Calculated properties

- HfSnS3Se [Imm2], (110) facet, 10.4 Å thick film: HSE12s E_vac − E_VBM 6.66 eV
- GaSF [Pnnm], sheet, 2 layers: HSE06+D3 E_vac − E_VBM 9.45 eV
- CaSb2O4 [C2/m], two-dimensional (2D) nanosheet, 2 layers thick: HSE06+D3(BJ) E_vac − E_VBM 5.60 eV
- Al5PAsSb3 [Imm2], (010) surface, 8.4 Å film: sX-LDA E_vac − E_VBM 5.27 eV
- CaLa2ZrO6 [P21/c], (010) facet, 9.0 Å thick film: PBEsol E_vac − E_VBM 5.34 eV
- silicon carbide (SiC), two-dimensional (2D) nanosheet: SCAN E_vac − E_VBM 5.19 eV
- K4ZnSb2 [R-3m], (11-20) facet, 11.9 Å thick film: r2SCAN+rVV10 E_vac − E_VBM 3.09 eV
- CdZn3Se3Te [P3m1], (11-20) facet, 6.2 Å thick film: PBEsol E_vac − E_VBM 5.65 eV
- PdSnS [Pca21], (010) surface, 12.2 Å film: r2SCAN (remark: doubtful: this method may have relaxed the cell to another structure than the given one) E_vac − E_VBM 4.77 eV
- barium stannate (BaSnO3) [R-3], (11-20) facet, 5.7 Å thick film: HSE06 E_vac − E_VBM 6.28 eV; vs experimental value: BaSnO3 (Pm-3m): ionisation energy = 7.01 eV
- Li5NBr2 [Immm], (010) facet, 9.0 Å thick film: optB88-vdW E_vac − E_VBM 3.20 eV
- ordered Zr0.75Ti0.25O2 [Cmmm], (010) facet, 10.2 Å thick film: SG4 E_vac − E_VBM 6.58 eV
- SnAt2, In_Sn in a sheet, site fraction 1/12: PBEsol E_vac − E_VBM 4.79 eV
- cubic calcium hexafluorozirconate [Fm-3m], (001) facet, 12.8 Å thick film: PBEsol E_vac − E_VBM 9.42 eV
- Ho2CF2 [P-3m1], (11-20) surface, 7.2 Å film: PBEsol E_vac − E_VBM 2.82 eV
- LiCdPSe4 [I-4], (100) facet, 12.4 Å thick film: LDA E_vac − E_VBM 5.93 eV
- CuAlSSe [Cc], (010) facet, 11.5 Å thick film: PBEsol E_vac − E_VBM 5.47 eV
- Cs2AgVS4 [Fddd], (010) facet, 13.9 Å thick film: LDA E_vac − E_VBM 4.45 eV
- YTlSSe [P63mc], (11-20) facet, 4.0 Å thick film: PBEsol E_vac − E_VBM 5.34 eV
- Ga2NP, (110)-oriented film, with a thickness of about 9 Å, orientation given in the ordered crystal's own axes: LDA E_vac − E_VBM 5.58 eV
- TiSiC2 [P3m1], (11-20) facet, 9.7 Å thick film: PBEsol E_vac − E_VBM 4.32 eV
- Ca2Cr3O8 [C2/m], (110) surface, 15.3 Å film: r2SCAN E_vac − E_VBM 4.70 eV
- GaAl2P3 [C2221], (110) surface, 10.4 Å film: mBEEF E_vac − E_VBM 5.96 eV
- Ba2HfS2Se2 [I4/mmm], (100) facet, 12.3 Å thick film: PBEsol E_vac − E_VBM 4.43 eV
- Rb2SrSn2Se4 [C2/m], (010) facet, 8.4 Å thick film: r2SCAN E_vac − E_VBM 4.26 eV
- rhodium(III) bromide (RhBr3) [C2/m], two-dimensional (2D) nanosheet, 2 layers thick: HSE06+D3 E_vac − E_VBM 7.09 eV
- KTl2Br3 [Immm], (010) surface, 6.5 Å film: PBEsol E_vac − E_VBM 5.38 eV
- CsBrF6 [R-3m], (11-20) surface, 11.5 Å film: HSE06 E_vac − E_VBM 8.88 eV
- InAl4PAs4 [Cm], (010) facet, 8.1 Å thick film: HSE06 E_vac − E_VBM 5.82 eV
- chalcopyrite copper gallium diselenide, (110) facet, 4.0 Å thick film: rSCAN E_vac − E_VBM 5.79 eV
- LaSeO3F [P21/m], (001) facet, 20.1 Å thick film: PBEsol E_vac − E_VBM 5.41 eV
- Hf2ZrTiSe8 [C2/m], two-dimensional (2D) nanosheet, 3 layers thick: HLE17 E_vac − E_VBM 7.03 eV